First-principles data

We ran PBEsol ΔSCF on r²SCAN+rVV10 geometries on a surface Cu atom (bonded to H and 9 Cu; level with the adsorbate-free surface's top heavy atom; one of 2 alike) beside reacted H2 (split into 2 × H (on Cu)) on bare Cu(111) (coverage 1.14 per nm²) (remark: other products may be lower) and found that its copper 2p3/2 electron binding energy below the Fermi level after calibration against a single experimental peak is 932.89 eV and its XPS chemical shift of Cu 2p3/2 from the substrate component is 0.08 eV.